Simulation summary

Task: estimate the r2SCAN with HSE06's shift result for amorphous Hf67Si14Ba13Al6 oxide (remark: a learned potential made the glass).
Answer: calculated Tauc gap 5.68 eV and refractive index at 633 nm 1.926

Q: What does r2SCAN with HSE06's shift give for amorphous silicon barium aluminum boron oxynitride (Ba/(Si+Ba+Al+B) = 0.06, Al/(Si+Ba+Al+B) = 0.05, B/(Si+Ba+Al+B) = 0.05, N/(N+O) = 0.22) (remark: a learned potential made the glass)?
A: The calculated Tauc gap is 5.65 eV and the refractive index at 633 nm is 1.611.

Task: estimate the r2SCAN with HSE06's shift result for amorphous Al51Hf33Ti16 oxide (remark: a learned potential made the glass).
Answer: calculated Tauc gap 4.36 eV and refractive index at 633 nm 1.970

Q: What does r2SCAN with HSE06's shift give for a-Al0.83Si0.09Hf0.08O1.58 (remark: a learned potential made the glass)?
A: The calculated Tauc gap is 6.07 eV and the refractive index at 633 nm is 1.703.

Q: What does r2SCAN with HSE06's shift give for amorphous Ta58Sc27Hf15 oxide (remark: a learned potential made the glass)?
A: The calculated Tauc gap is 4.87 eV and the refractive index at 633 nm is 2.110.

Task: estimate the r2SCAN with HSE06's shift result for a-As0.11Te0.14Se0.75 (remark: a learned potential made the glass; this method failed a lab check: Tauc gap, between like materials).
Answer: calculated Tauc gap 1.10 eV

Task: estimate the r2SCAN with HSE06's shift result for amorphous Ge25Te40Se21S14 (remark: a learned potential made the glass; this method failed a lab check: Tauc gap, between like materials).
Answer: calculated Tauc gap 0.900 eV

Q: What does r2SCAN with HSE06's shift give for non-crystalline (HfO2)0.837(Al2O3)0.134(Nb2O5)0.029 (remark: a learned potential made the glass)?
A: The calculated Tauc gap is 4.74 eV and the refractive index at 633 nm is 2.031.

Q: What does r2SCAN with HSE06's shift give for a-Ge0.5Si0.27La0.23O1.89 (remark: a learned potential made the glass)?
A: The calculated Tauc gap is 5.28 eV and the refractive index at 633 nm is 1.737.

Q: What does r2SCAN with HSE06's shift give for amorphous Hf55Ti30Y15 oxide (remark: a learned potential made the glass)?
A: The calculated Tauc gap is 4.45 eV and the refractive index at 633 nm is 2.144.

Task: estimate the r2SCAN with HSE06's shift result for amorphous Hf47Si31Zr22 oxide (remark: a learned potential made the glass).
Answer: calculated Tauc gap 5.52 eV and refractive index at 633 nm 1.940

Task: estimate the r2SCAN with HSE06's shift result for a-Ge0.41Sb0.19Te0.27Se0.13 (remark: a learned potential made the glass; this method failed a lab check: Tauc gap, between like materials).
Answer: calculated Tauc gap 0.462 eV

Task: estimate the r2SCAN with HSE06's shift result for a-Ge0.34Si0.08Te0.51Se0.07 (remark: a learned potential made the glass; this method failed a lab check: Tauc gap, between like materials).
Answer: calculated Tauc gap 0.620 eV

Task: estimate the r2SCAN with HSE06's shift result for amorphous silicon calcium oxynitride (Ca/(Si+Ca) = 0.13, N/(N+O) = 0.53) (remark: a learned potential made the glass).
Answer: calculated Tauc gap 5.26 eV and refractive index at 633 nm 1.810

Q: What does r2SCAN with HSE06's shift give for a-Al0.81Sr0.19O1.41 (remark: a learned potential made the glass)?
A: The calculated Tauc gap is 5.46 eV and the refractive index at 633 nm is 1.665.

Task: estimate the r2SCAN with HSE06's shift result for a-Si0.8Al0.12Ca0.08O1.86 (remark: a learned potential made the glass).
Answer: calculated Tauc gap 7.15 eV and refractive index at 633 nm 1.501

Task: estimate the r2SCAN with HSE06's shift result for amorphous Ti37Al36Hf27 oxide (remark: a learned potential made the glass).
Answer: calculated Tauc gap 4.18 eV and refractive index at 633 nm 2.090

Task: estimate the r2SCAN with HSE06's shift result for a-La0.9Mg0.1O1.45 (remark: a learned potential made the glass).
Answer: calculated Tauc gap 4.81 eV and refractive index at 633 nm 2.079

Q: What does r2SCAN with HSE06's shift give for a-Si0.65Sr0.35O1.65 (remark: a learned potential made the glass)?
A: The calculated Tauc gap is 6.22 eV and the refractive index at 633 nm is 1.586.

Q: What does r2SCAN with HSE06's shift give for a-Ta0.54Hf0.28Si0.18O2.27 (remark: a learned potential made the glass)?
A: The calculated Tauc gap is 4.91 eV and the refractive index at 633 nm is 1.974.

Q: What does r2SCAN with HSE06's shift give for a-Al0.59Si0.41O1.71 (remark: a learned potential made the glass)?
A: The calculated Tauc gap is 6.14 eV and the refractive index at 633 nm is 1.576.

Q: What does r2SCAN with HSE06's shift give for a-Hf0.71Al0.19Zr0.1O1.91 (remark: a learned potential made the glass)?
A: The calculated Tauc gap is 5.49 eV and the refractive index at 633 nm is 2.040.

Task: estimate the r2SCAN with HSE06's shift result for amorphous Zr64Sr21La15 oxide (remark: a learned potential made the glass).
Answer: calculated Tauc gap 5.24 eV and refractive index at 633 nm 2.051

Task: estimate the r2SCAN with HSE06's shift result for a-Sb–S (40 at.% Sb and 60 at.% S) (remark: a learned potential made the glass; this method failed a lab check: Tauc gap, between like materials).
Answer: calculated Tauc gap 2.04 eV